Task: estimate the PBEsol result for Na at the Ti position in gamma-TiAl (1 in 16).
Answer: substitution energy 2.29 eV

Q: What does HSE06 give for Li at the Mg position (site 1 of 2) in ordered Mg$_{0.4}$Cd$_{0.6}$S in R3m (1 in 8)?
A: The substitution energy is 2.62 eV.

Q: What does HSE06 give for Sn at the Ga position in Nb$_{2}$GaC MAX phase (1 in 8)?
A: The substitution energy is 0.47 eV.

Task: estimate the PBEsol result for Se substituting for O (site 1 of 3) in UO3 in P212121 (1 in 24).
Answer: substitution energy 4.13 eV

Task: estimate the PBEsol result for Ge at the Si position (next to 8 Mn and 6 Si) in Mn$_{3}$Si$_{4}$ in I4/mmm (1 in 20).
Answer: substitution energy 1.00 eV

Task: estimate the HSE06 result for Zr substituting for Sc in Mg9LaSc2 in C2/m (1 in 6).
Answer: substitution energy 0.56 eV

Task: estimate the optB88-vdW result for Sb substituting for Bi (next to 3 Cl and 3 Se) in Bi2SSeCl2 in P3m1 (1 in 8) (remark: doubtful: it includes the strain energy of another functional's geometry).
Answer: substitution energy 0.48 eV

Q: What does r2SCAN give for As at the Ge position in GeSi$_{11}$ in R3 (1 in 4) (remark: doubtful)?
A: The substitution energy is 0.46 eV.

Q: What does PBEsol give for Ca at the Ba position (11-fold site) in Ba$_{2}$SrIn in P1 (1 in 16)?
A: The substitution energy is 0.03 eV.

Q: What does rev-vdW-DF2 give for N substituting for C in Mg2Sc6C in Fm-3m (1 in 4) (remark: doubtful: it includes the strain energy of another functional's geometry)?
A: The substitution energy is -2.39 eV.

Q: What does r2SCAN give for Pd substituting for Cr in Cr3Si in Pm-3n (1 in 24)?
A: The substitution energy is 1.48 eV.

Task: estimate the HSE06 result for Cd at the Te position in paratellurite (TeO$_{2}$) (1 in 16) (remark: doubtful: it includes the strain energy of another functional's geometry).
Answer: substitution energy 2.99 eV

Task: estimate the SevenNet-l3i5 (machine-learned potential) result for Co at the Ga position in zinc-blende GaP in F-43m (1 in 27).
Answer: substitution energy 0.86 eV

Q: What does vdW-DF-C09 give for Sn at the Mn position (4-fold site) in LaMn$_{7}$O$_{12}$ in Im-3 (1 in 14) (remark: doubtful: it includes the strain energy of another functional's geometry)?
A: The substitution energy is 1.77 eV.

Task: estimate the r2SCAN result for Si at the Al position in WAl$_{12}$ in Im-3 (1 in 24) (remark: doubtful).
Answer: substitution energy 0.25 eV

Task: estimate the r2SCAN+SOC result for Mg at the Hg position in RhHg$_{2}$ in P4/mmm (1 in 16) (remark: doubtful: it includes the strain energy of another functional's geometry).
Answer: substitution energy -0.69 eV

Task: estimate the r2SCAN+SOC result for Ga at the In position in Mg$_{4}$Ag$_{3}$In in P4/mmm (1 in 4) (remark: doubtful: it includes the strain energy of another functional's geometry).
Answer: substitution energy -0.01 eV

Task: estimate the TM result for Pb at the Si position (site 1 of 8) in GeSi$_{8}$C in R3m (1 in 32) (remark: doubtful: it includes the strain energy of another functional's geometry).
Answer: substitution energy 2.03 eV

Task: estimate the HSE06 result for Ag at the Sn position (site 1 of 2) in SnS$_{2}$ in R-3m (1 in 12) (remark: doubtful: it includes the strain energy of another functional's geometry).
Answer: substitution energy 3.46 eV

Task: estimate the SOGGA result for a substitutional Ca impurity in bcc Au (1 in 32).
Answer: substitution energy -1.63 eV

Q: What does PET-OMAD-S (machine-learned potential) give for Au at the Zn position in BaIrNiZn in R3m (1 in 8)?
A: The substitution energy is 0.22 eV.

Q: What does BEEF-vdW give for Sc at the vanadium position in YVO$_{4}$ in I4$_{1}$/amd (1 in 6) (remark: doubtful: it includes the strain energy of another functional's geometry)?
A: The substitution energy is 3.93 eV.

Q: What does optB88-vdW give for Ga at the Zn position in La$_{2}$PdZn in P2$_{1}$/m (1 in 8) (remark: doubtful: it includes the strain energy of another functional's geometry)?
A: The substitution energy is -0.41 eV.

Q: What does SOGGA give for Co at the Pt position (next to 4 Cu and 8 Pt) in Pt$_{6}$CuSb in P4/mmm (1 in 24) (remark: doubtful: it includes the strain energy of another functional's geometry)?
A: The substitution energy is 0.46 eV.